DFT results

When Ca2Ni3B6 [#65] is calculated with r2SCAN, the states at the Fermi level is 0.26 per eV per atom.
We ran r2SCAN on La2RhPd3Al4 [P-4m2] and found that its states at the Fermi level is 0.74 per eV per atom.
We ran r2SCAN on Mg8AgZn2 [Immm] and found that its states at the Fermi level is 0.30 per eV per atom.
When Nb4VGa3 [I4/mcm] is calculated with r2SCAN, the states at the Fermi level is 0.55 per eV per atom.
We ran r2SCAN on full-Heusler Rh2MnSb [#225] and found that its states at the Fermi level is 0.61 per eV per atom.
When Sc2HI3 [#12] is calculated with r²SCAN+rVV10, the states at the Fermi level is 0.21 per eV per atom.
We ran r2SCAN on MnRhPt14 [#38] and found that its states at the Fermi level is 1.52 per eV per atom.
When Mg2ZnAl2 [#15] is calculated with r2SCAN, the states at the Fermi level is 0.31 per eV per atom.
When YNiCu11 [C2/m] is calculated with r2SCAN, the states at the Fermi level is 0.38 per eV per atom.
We ran r2SCAN on Zr6MnSi2 [#189] and found that its states at the Fermi level is 0.89 per eV per atom.
We ran r2SCAN on Sc2FePt [#123] and found that its states at the Fermi level is 0.94 per eV per atom.
We ran r2SCAN on Cr2NiIr [#123] and found that its states at the Fermi level is 0.72 per eV per atom.
When Ti2MoNi [#123] is calculated with r2SCAN, the states at the Fermi level is 0.87 per eV per atom.
We ran r2SCAN on Pd5Au2Zn [#139] and found that its states at the Fermi level is 0.63 per eV per atom.
When Fe2Rh4ZnAl [#123] is calculated with r2SCAN, the states at the Fermi level is 0.098 per eV per atom.
We ran r2SCAN on ScZr8 [I4/mmm] and found that its states at the Fermi level is 1.49 per eV per atom.
We ran r2SCAN on Zr6AgIn [#200] and found that its states at the Fermi level is 0.94 per eV per atom.
When TaNb6Mo5 [#65] is calculated with r2SCAN, the states at the Fermi level is 0.65 per eV per atom.
When Y2Rh3In [P-3m1] is calculated with r2SCAN, the states at the Fermi level is 0.33 per eV per atom.
When TaV2AuN [#123] is calculated with r2SCAN, the states at the Fermi level is 0.53 per eV per atom.
When Ca5Mg4 [#139] is calculated with r2SCAN, the states at the Fermi level is 0.65 per eV per atom.
When SrCaSnN [#63] is calculated with r2SCAN, the states at the Fermi level is 0.15 per eV per atom.
When BaAu6Ge2 [#123] is calculated with r2SCAN, the states at the Fermi level is 0.29 per eV per atom.
We ran r2SCAN on Tm2Cu2In [#127] and found that its states at the Fermi level is 0.74 per eV per atom.